[r2SCAN+rVV10] monoclinic ZnY6Te3Se2 (C2/m, #12): computed band gap = 0.00 eV